## Ti4Si3C (Pm-3m, cubic)
r2SCAN meta-GGA results
remark: doubtful: the cell and its end members may not have kept one structure
excess enthalpy over a mechanical mixture of Fm-3m TiC and Fm-3m TiSi: 300.3 meV per atom

## Ti2SiC (P4/mmm)
GGA-PBEsol results
remark: doubtful: the cell and its end members may not have kept one structure
excess enthalpy over a mechanical mixture of Fm-3m TiC and Fm-3m TiSi: 440.3 meV per atom